First-principles data

compound; space group; system; method; remark; calculated bandgap energy [eV]
CuAgRb2Te2; P-6m2, no. 187; -; GW (G₀W₀@HSE06); -; 1.60
CuScHf; I4mm, no. 107; cell parameters taken from HfTiCu; HSE06; -; 0.00
BeZnSe2; R-3m; -; HSE06; doubtful; 0.23
potassium sulphide; P42/mnm, no. 136; -; HSE06; -; 2.40